Simulation summary

[DFT-r2SCAN] CrAlS3 [Cmc2_1]: magnetic moment = 0.6 Bohr magnetons per atom
[DFT-r2SCAN] Ag4SnBi [F-43m]: mean density of states in a window of roughly ±0.2 eV centred on EF = 0.362 states/eV per atom